Simulation summary

When Rb2Pb2S3 (I213) is calculated with r2SCAN+rVV10, the net spin moment is 0.00 μB per atom. We ran PBE0 on Cs2RbBiF6 (Fm-3m) and found that its net spin moment is 0.00 μB per atom.